Relaxed structures from a DFT study of S on P's site at the P core of the Lomer edge dislocation in GaP (F-43m)

They can include metastable forms and reference structures, such as a clean host or a free molecule. Learned potentials proposed many of the starting structures, and made any amorphous part.

The defect in the dipole's cell (Ga280P279S, charge +1), relaxed in r2SCAN:
560
Lattice="19.1433 -19.3605 -1.9294 19.1434 19.3605 1.9258 0 0 15.4207" pbc="T T T"
Ga 19.17 -17.302 -0.002
P 17.365 -15.869 -0.002
P 21.183 -15.92 -0.003
Ga 19.655 -11.771 -0.002
Ga 23.49 -11.806 -0.002
Ga 15.909 -11.668 -0.002
Ga 12.145 -11.507 -0.001
P 25.49 -10.457 -0.003
P 21.592 -10.387 -0.003
P 10.207 -10.255 -0.001
P 14.076 -10.262 -0.001
P 17.821 -10.334 -0.001
Ga 8.296 -6.413 -0.001
Ga 12.118 -6.414 -0.002
Ga 15.87 -6.309 -0.001
Ga 19.593 -6.213 0.002
Ga 23.446 -6.206 -0.001
Ga 27.381 -6.132 -0.002
Ga 31.343 -6.145 -0.01
P 10.207 -5.159 -0.001
P 6.46 -5.023 -0.001
P 13.954 -5.024 -0.001
P 17.655 -4.837 -0.002
P 21.472 -4.812 0.005
P 25.355 -4.765 -0.002
P 33.356 -4.776 -0.005
P 29.37 -4.68 -0.021
Ga 8.994 -1.189 -0.001
Ga 11.415 -1.19 -0.001
Ga 5.324 -0.791 0
Ga 15.081 -0.791 -0.002
Ga 1.472 -0.715 -0.001
Ga 18.932 -0.712 -0.004
Ga 22.813 -0.663 -0.009
Ga 35.879 -0.671 -0.005
Ga 26.795 -0.566 -0.012
Ga 31.935 -0.578 -0.008
P 18.79 -18.648 1.926
Ga 21.395 -14.554 1.925
Ga 17.583 -14.508 1.926
P 23.404 -13.202 1.925
P 19.542 -13.139 1.925
P 15.837 -12.994 1.926
Ga 10.207 -8.962 1.927
Ga 14.067 -8.967 1.926
Ga 17.823 -8.994 1.926
Ga 21.595 -8.998 1.925
Ga 25.483 -9.029 1.925
P 8.273 -7.703 1.927
P 12.141 -7.704 1.926
P 15.946 -7.625 1.926
P 19.691 -7.585 1.926
P 23.53 -7.612 1.924
P 27.42 -7.567 1.924
Ga 10.207 -3.88 1.926
Ga 6.578 -3.715 1.927
Ga 13.835 -3.716 1.926
Ga 17.46 -3.482 1.926
Ga 21.287 -3.435 1.934
Ga 25.218 -3.385 1.936
Ga 33.502 -3.382 1.923
Ga 29.432 -3.28 1.906
P 8.451 -2.427 1.926
P 11.963 -2.426 1.927
P 4.919 -2.128 1.927
P 15.493 -2.126 1.926
P 19.28 -2.058 1.927
P 23.156 -1.999 1.937
P 27.21 -1.997 1.868
P 35.567 -2.034 1.924
P 31.573 -1.935 1.921
Ga 7.855 1.831 1.927
Ga 12.546 1.831 1.926
Ga 3.885 2.012 1.927
Ga 16.511 2.013 1.924
Ga 20.353 2.066 1.914
Ga 34.529 2.118 1.922
Ga 24.097 2.194 1.873
Ga 27.692 2.557 1.905
Ga 31.004 2.578 1.918
P 10.204 2.984 1.926
P 5.987 3.33 1.927
P 14.415 3.331 1.926
P 18.353 3.445 1.924
P 22.136 3.527 1.92
P 25.752 3.761 1.939
P 32.946 3.772 1.924
P 29.339 4.108 1.93
Ga 8.267 7.413 1.926
Ga 12.145 7.413 1.926
Ga 16.063 7.554 1.925
Ga 19.896 7.598 1.922
Ga 23.648 7.697 1.923
Ga 27.411 7.857 1.924
P 10.206 8.88 1.925
P 14.066 8.9 1.925
P 17.96 8.975 1.925
P 21.736 9.026 1.925
P 25.48 9.101 1.925
Ga 16.118 13.148 1.925
Ga 19.97 13.139 1.925
Ga 23.689 13.052 1.925
P 18.094 14.532 1.926
P 21.903 14.52 1.926
Ga 19.17 -17.302 3.854
P 17.365 -15.869 3.853
P 21.183 -15.92 3.853
Ga 19.655 -11.772 3.853
Ga 23.49 -11.807 3.853
Ga 15.909 -11.668 3.854
Ga 12.145 -11.507 3.853
P 25.491 -10.458 3.853
P 21.592 -10.387 3.853
P 10.207 -10.255 3.854
P 14.076 -10.262 3.853
P 17.821 -10.334 3.853
Ga 8.296 -6.412 3.854
Ga 12.118 -6.414 3.854
Ga 15.869 -6.309 3.854
Ga 19.59 -6.216 3.853
Ga 23.444 -6.213 3.852
Ga 27.391 -6.14 3.852
Ga 31.346 -6.146 3.852
P 10.207 -5.159 3.854
P 6.461 -5.023 3.854
P 13.954 -5.023 3.854
P 17.656 -4.838 3.853
P 21.471 -4.819 3.853
P 25.361 -4.779 3.852
P 33.359 -4.777 3.852
P 29.374 -4.677 3.852
Ga 8.994 -1.189 3.854
Ga 11.415 -1.19 3.854
Ga 5.324 -0.791 3.855
Ga 15.079 -0.791 3.854
Ga 27.232 -0.803 3.852
Ga 1.472 -0.715 3.855
Ga 18.921 -0.714 3.853
Ga 35.879 -0.672 3.852
Ga 22.761 -0.644 3.853
Ga 31.94 -0.585 3.852
P 7.424 0.515 3.854
P 12.983 0.517 3.854
P 3.519 0.666 3.855
P 16.881 0.67 3.853
P 20.736 0.733 3.853
P 34.049 0.783 3.851
S 24.541 0.897 3.853
P 28.249 1.294 3.852
P 30.491 1.294 3.852
Ga 10.204 4.449 3.854
Ga 6.148 4.713 3.854
Ga 14.256 4.714 3.854
Ga 18.149 4.812 3.853
Ga 21.953 4.884 3.853
Ga 25.655 5.106 3.853
Ga 33.044 5.095 3.852
Ga 29.348 5.365 3.852
P 8.245 5.969 3.854
P 12.163 5.969 3.854
P 16.144 6.16 3.854
P 19.996 6.234 3.853
P 23.717 6.371 3.853
P 27.418 6.574 3.853
P 31.28 6.568 3.852
Ga 10.212 10.32 3.853
Ga 14.081 10.328 3.853
Ga 17.962 10.363 3.853
Ga 21.736 10.366 3.853
Ga 25.491 10.396 3.853
P 16.031 11.745 3.853
P 23.612 11.736 3.853
P 12.149 11.787 3.851
P 19.87 11.77 3.853
Ga 18.283 15.906 3.853
Ga 22.097 15.877 3.853
P 20.278 17.296 3.853
P 18.79 -18.648 5.781
Ga 21.395 -14.554 5.781
Ga 17.584 -14.508 5.781
P 23.404 -13.201 5.78
P 19.543 -13.139 5.781
P 15.837 -12.994 5.781
Ga 10.207 -8.963 5.782
Ga 14.067 -8.967 5.781
Ga 17.823 -8.994 5.781
Ga 21.595 -8.998 5.78
Ga 25.483 -9.028 5.78
P 8.274 -7.703 5.782
P 12.141 -7.704 5.782
P 15.946 -7.625 5.781
P 19.691 -7.586 5.78
P 23.53 -7.612 5.781
P 27.42 -7.567 5.781
Ga 10.207 -3.88 5.782
Ga 6.578 -3.715 5.782
Ga 13.835 -3.716 5.782
Ga 17.46 -3.482 5.781
Ga 21.287 -3.435 5.772
Ga 25.217 -3.385 5.769
Ga 33.502 -3.382 5.781
Ga 29.432 -3.279 5.799
P 8.451 -2.427 5.782
P 11.963 -2.427 5.782
P 4.92 -2.128 5.783
P 15.493 -2.127 5.781
P 19.28 -2.058 5.78
P 23.156 -1.999 5.769
P 27.21 -1.996 5.837
P 35.567 -2.034 5.78
P 31.573 -1.935 5.784
Ga 7.855 1.831 5.782
Ga 12.546 1.831 5.782
Ga 3.885 2.012 5.783
Ga 16.511 2.014 5.783
Ga 20.353 2.066 5.792
Ga 34.529 2.118 5.781
Ga 24.097 2.194 5.833
Ga 27.692 2.557 5.8
Ga 31.004 2.577 5.787
P 10.204 2.984 5.782
P 5.987 3.33 5.782
P 14.415 3.331 5.782
P 18.353 3.446 5.783
P 22.136 3.527 5.787
P 25.752 3.761 5.766
P 32.945 3.772 5.78
P 29.339 4.108 5.775
Ga 8.267 7.412 5.782
Ga 12.146 7.412 5.782
Ga 16.064 7.554 5.782
Ga 19.896 7.598 5.784
Ga 23.648 7.697 5.783
Ga 27.411 7.857 5.781
P 10.207 8.88 5.782
P 14.066 8.9 5.782
P 17.96 8.975 5.782
P 21.736 9.026 5.781
P 25.48 9.101 5.78
Ga 16.12 13.147 5.782
Ga 19.971 13.138 5.781
Ga 23.689 13.052 5.781
P 18.095 14.532 5.781
P 21.903 14.52 5.781
Ga 19.172 -17.302 7.709
P 17.367 -15.868 7.709
P 21.184 -15.92 7.708
Ga 19.655 -11.771 7.708
Ga 23.491 -11.806 7.708
Ga 15.909 -11.668 7.709
Ga 12.144 -11.508 7.707
P 25.491 -10.456 7.708
P 21.592 -10.386 7.708
P 10.205 -10.259 7.708
P 14.075 -10.263 7.707
P 17.821 -10.334 7.708
Ga 8.296 -6.413 7.71
Ga 12.118 -6.415 7.71
Ga 15.869 -6.31 7.709
Ga 19.593 -6.213 7.704
Ga 23.446 -6.206 7.706
Ga 27.381 -6.132 7.707
Ga 31.343 -6.145 7.714
P 10.207 -5.159 7.71
P 6.461 -5.023 7.71
P 13.954 -5.024 7.71
P 17.655 -4.838 7.708
P 21.472 -4.812 7.701
P 25.355 -4.765 7.707
P 33.356 -4.776 7.709
P 29.37 -4.68 7.726
Ga 8.994 -1.189 7.709
Ga 11.415 -1.189 7.71
Ga 5.324 -0.791 7.71
Ga 15.081 -0.791 7.709
Ga 1.472 -0.715 7.71
Ga 18.932 -0.712 7.71
Ga 22.813 -0.663 7.715
Ga 35.879 -0.671 7.708
Ga 26.795 -0.566 7.717
Ga 31.935 -0.578 7.713
P 7.424 0.515 7.71
P 12.984 0.517 7.709
P 3.519 0.666 7.71
P 16.886 0.668 7.709
P 20.758 0.717 7.71
P 24.643 0.788 7.688
P 34.05 0.784 7.708
P 28.239 1.293 7.719
P 30.479 1.29 7.709
Ga 10.204 4.449 7.71
Ga 6.149 4.713 7.71
Ga 14.258 4.714 7.71
Ga 18.151 4.811 7.713
Ga 21.956 4.875 7.726
Ga 25.653 5.09 7.707
Ga 33.044 5.094 7.708
Ga 29.348 5.362 7.705
P 8.245 5.969 7.71
P 12.164 5.969 7.71
P 16.146 6.159 7.71
P 20 6.231 7.713
P 23.719 6.365 7.707
P 27.414 6.565 7.703
P 31.28 6.567 7.704
Ga 10.212 10.32 7.71
Ga 14.082 10.328 7.71
Ga 17.963 10.363 7.711
Ga 21.736 10.366 7.709
Ga 25.491 10.395 7.709
P 16.031 11.745 7.71
P 23.612 11.736 7.708
P 12.149 11.788 7.712
P 19.87 11.77 7.709
Ga 18.283 15.906 7.709
Ga 22.097 15.877 7.709
P 20.278 17.296 7.709
P 18.79 -18.648 9.636
Ga 21.396 -14.553 9.636
Ga 17.585 -14.506 9.636
P 23.405 -13.201 9.636
P 19.544 -13.138 9.636
P 15.839 -12.993 9.637
Ga 10.205 -8.967 9.637
Ga 14.066 -8.969 9.636
Ga 17.824 -8.992 9.635
Ga 21.596 -8.996 9.635
Ga 25.482 -9.025 9.635
P 8.274 -7.705 9.637
P 12.139 -7.707 9.636
P 15.945 -7.626 9.636
P 19.691 -7.583 9.633
P 23.529 -7.608 9.634
P 27.417 -7.563 9.636
Ga 10.206 -3.88 9.637
Ga 6.577 -3.715 9.637
Ga 13.834 -3.716 9.637
Ga 17.458 -3.482 9.636
Ga 21.277 -3.448 9.636
Ga 25.216 -3.37 9.636
Ga 33.489 -3.376 9.636
Ga 29.367 -3.225 9.638
P 8.45 -2.427 9.637
P 11.961 -2.427 9.637
P 4.918 -2.128 9.638
P 15.491 -2.127 9.636
P 19.278 -2.062 9.636
P 23.139 -2.027 9.636
P 35.562 -2.034 9.635
P 27.149 -1.929 9.636
P 31.558 -1.93 9.637
Ga 7.856 1.831 9.637
Ga 12.55 1.832 9.637
Ga 3.885 2.012 9.638
Ga 16.52 2.014 9.637
Ga 20.377 2.064 9.64
Ga 24.166 2.127 9.634
Ga 34.532 2.12 9.636
Ga 27.701 2.579 9.644
Ga 31.005 2.575 9.638
P 10.205 2.984 9.637
P 5.988 3.331 9.637
P 14.42 3.33 9.637
P 18.366 3.441 9.637
P 22.184 3.495 9.637
P 25.756 3.769 9.634
P 32.947 3.771 9.635
P 29.353 4.119 9.635
Ga 8.267 7.413 9.637
Ga 12.146 7.413 9.638
Ga 16.065 7.554 9.638
Ga 19.897 7.596 9.641
Ga 23.651 7.693 9.636
Ga 27.41 7.851 9.634
P 10.207 8.88 9.638
P 14.067 8.9 9.639
P 17.962 8.974 9.638
P 21.738 9.024 9.636
P 25.482 9.099 9.635
Ga 16.118 13.148 9.638
Ga 19.971 13.139 9.637
Ga 23.689 13.052 9.636
P 18.094 14.532 9.637
P 21.903 14.52 9.636
Ga 19.172 -17.302 11.563
P 17.367 -15.868 11.563
P 21.184 -15.92 11.563
Ga 19.656 -11.77 11.564
Ga 23.49 -11.805 11.563
Ga 15.91 -11.666 11.564
Ga 12.145 -11.508 11.566
P 25.49 -10.456 11.563
P 21.592 -10.384 11.563
P 10.205 -10.259 11.566
P 14.076 -10.262 11.565
P 17.822 -10.331 11.564
Ga 8.295 -6.413 11.564
Ga 12.117 -6.415 11.563
Ga 15.868 -6.31 11.564
Ga 19.589 -6.218 11.563
Ga 23.445 -6.206 11.563
Ga 27.378 -6.126 11.563
Ga 31.331 -6.13 11.563
P 10.206 -5.159 11.564
P 6.46 -5.023 11.565
P 13.953 -5.025 11.564
P 17.653 -4.838 11.563
P 21.466 -4.822 11.563
P 25.352 -4.767 11.563
P 33.351 -4.773 11.563
P 29.354 -4.657 11.563
Ga 8.994 -1.188 11.564
Ga 11.415 -1.189 11.565
Ga 5.324 -0.791 11.565
Ga 15.082 -0.79 11.564
Ga 1.472 -0.715 11.565
Ga 18.935 -0.712 11.564
Ga 22.82 -0.664 11.563
Ga 35.877 -0.67 11.562
Ga 26.777 -0.573 11.563
Ga 31.93 -0.575 11.563
P 7.424 0.516 11.565
P 12.984 0.516 11.564
P 3.519 0.666 11.565
P 16.888 0.667 11.563
P 20.762 0.715 11.563
P 24.65 0.787 11.563
P 34.049 0.785 11.562
P 28.233 1.29 11.563
P 30.474 1.291 11.563
Ga 10.205 4.449 11.565
Ga 6.149 4.713 11.565
Ga 14.26 4.713 11.564
Ga 18.157 4.809 11.564
Ga 21.97 4.859 11.564
Ga 25.656 5.096 11.563
Ga 33.046 5.095 11.563
Ga 29.353 5.369 11.563
P 8.245 5.969 11.565
P 12.165 5.968 11.565
P 16.15 6.157 11.564
P 20.011 6.222 11.564
P 23.72 6.366 11.563
P 27.418 6.569 11.563
P 31.285 6.572 11.562
Ga 10.208 10.323 11.565
Ga 14.08 10.329 11.567
Ga 17.962 10.364 11.565
Ga 21.737 10.365 11.563
Ga 25.492 10.393 11.563
P 16.03 11.746 11.565
P 23.613 11.735 11.563
P 12.146 11.788 11.57
P 19.87 11.769 11.564
Ga 18.279 15.907 11.564
Ga 22.095 15.878 11.564
P 20.276 17.296 11.564
P 18.79 -18.648 13.491
Ga 21.395 -14.553 13.491
Ga 17.584 -14.507 13.491
P 23.404 -13.201 13.49
P 19.543 -13.138 13.491
P 15.838 -12.993 13.491
Ga 10.207 -8.963 13.492
Ga 14.067 -8.967 13.492
Ga 17.824 -8.992 13.493
Ga 21.596 -8.996 13.491
Ga 25.482 -9.026 13.491
P 8.273 -7.704 13.492
P 12.141 -7.704 13.492
P 15.946 -7.624 13.492
P 19.691 -7.582 13.494
P 23.529 -7.608 13.491
P 27.417 -7.563 13.489
Ga 10.206 -3.88 13.492
Ga 6.577 -3.715 13.492
Ga 13.834 -3.716 13.491
Ga 17.458 -3.482 13.491
Ga 21.277 -3.448 13.491
Ga 25.216 -3.37 13.49
Ga 33.49 -3.377 13.489
Ga 29.367 -3.225 13.487
P 8.45 -2.427 13.492
P 11.961 -2.427 13.492
P 4.918 -2.128 13.493
P 15.491 -2.127 13.491
P 19.278 -2.062 13.491
P 23.139 -2.027 13.491
P 35.562 -2.034 13.489
P 27.149 -1.928 13.49
P 31.558 -1.93 13.488
Ga 7.856 1.831 13.492
Ga 12.55 1.832 13.492
Ga 3.885 2.012 13.493
Ga 16.52 2.013 13.49
Ga 20.377 2.064 13.487
Ga 24.166 2.127 13.492
Ga 34.532 2.12 13.488
Ga 27.701 2.579 13.481
Ga 31.005 2.575 13.487
P 10.205 2.984 13.492
P 5.988 3.33 13.492
P 14.42 3.33 13.492
P 18.367 3.441 13.491
P 22.184 3.495 13.491
P 25.756 3.769 13.491
P 32.947 3.771 13.49
P 29.353 4.119 13.49
Ga 8.266 7.414 13.492
Ga 12.145 7.413 13.492
Ga 16.065 7.553 13.491
Ga 19.897 7.596 13.487
Ga 23.651 7.693 13.49
Ga 27.41 7.851 13.492
P 10.206 8.88 13.492
P 14.067 8.898 13.492
P 17.962 8.974 13.49
P 21.738 9.023 13.491
P 25.482 9.099 13.491
Ga 16.114 13.15 13.492
Ga 19.969 13.139 13.491
Ga 23.688 13.052 13.49
P 18.092 14.532 13.491
P 21.902 14.52 13.491
P 7.424 0.515 15.42
P 12.984 0.516 15.419
P 3.519 0.666 15.42
P 16.886 0.668 15.418
P 20.758 0.717 15.416
P 24.643 0.788 15.439
P 34.05 0.784 15.416
P 28.239 1.293 15.407
P 30.479 1.29 15.416
Ga 10.204 4.449 15.419
Ga 6.148 4.713 15.42
Ga 14.258 4.713 15.418
Ga 18.151 4.811 15.415
Ga 21.956 4.875 15.401
Ga 25.654 5.09 15.419
Ga 33.045 5.095 15.416
Ga 29.348 5.363 15.421
P 8.245 5.969 15.42
P 12.163 5.969 15.419
P 16.146 6.158 15.418
P 20 6.231 15.415
P 23.719 6.365 15.42
P 27.414 6.565 15.422
P 31.281 6.567 15.421
Ga 10.208 10.323 15.419
Ga 14.08 10.329 15.417
Ga 17.962 10.363 15.418
Ga 21.736 10.366 15.417
Ga 25.491 10.395 15.418
P 16.03 11.746 15.418
P 23.612 11.736 15.418
P 12.146 11.788 15.414
P 19.869 11.77 15.418
Ga 18.279 15.907 15.419
Ga 22.095 15.877 15.419
P 20.276 17.296 15.419
